According to DFT-PBEsol, Ac₂HfN₂O₂ in #139 has a bulk modulus B of 158 GPa.